First-principles data

[r2SCAN] Sc2Mg3Ag2Au [No. 115]: bulk elastic modulus = 72 GPa
[r²SCAN+rVV10] Ba2Rh3Bi5 [No. 72]: average QTAIM atomic volume of Ba = 26.8 Å^3, average QTAIM atomic volume of Rh = 23.3 Å^3, average QTAIM atomic volume of Bi = 28.7 Å^3
[r2SCAN] Cu5Ge [Cmmm]: Re ε_r at 633 nm wavelength = -13, ε_2 at 633 nm = 9.0
[r2SCAN] Sc2AgZn16 [R3m] (remark: metallic, and in good metals electrons carry most of the heat): B/G ratio = 1.88, longitudinal speed of sound = 4.85 km/s, shear wave velocity = 2.70 km/s, average elastic wave velocity v_m = 3.01 km/s, T_D = 363 K, κ_L,min = 0.94 W/mK
[r²SCAN+rVV10 shifted to the HSE06 gap] RbKNpBr6 [No. 163]: optical absorption edge at 1 μm⁻¹ (direct transitions only) = 3.18 eV, calculated blueshift of the absorption onset from the bandgap = 0.10 eV, optical absorption edge at 10 μm⁻¹ (direct transitions only) = 3.79 eV, α at 589 nm (direct transitions only) = 0.00 per μm, ideal solar conversion efficiency of a 0.5 micron thick PV cell without phonon-assisted absorption = 1.3 %
[r2SCAN] Fr2(NO2)(NO3) [No. 46]: average Bader charge of Fr = 0.93 e, average Bader charge of N = 0.67 e, average Bader charge of O = -0.64 e
[r2SCAN] La2NiGa2 [No. 12]: enthalpy of formation = -0.6 eV per atom
[r2SCAN] Y2Ir3Si [R-3m]: zz component of the Y electric-field-gradient tensor in its principal axis system = 2.91 ×10²¹ V/m², EFG asymmetry parameter η at the Y site = 0.00, zz component of the Si electric-field-gradient tensor in its principal axis system = -1.80 ×10²¹ V/m², EFG asymmetry parameter η at the Si site = 0.00